We ran PBE on LiMnAs [P4/nmm] (remark: doubtful: it includes the strain energy of another functional's geometry) and found that its formation energy is -0.50 eV per atom.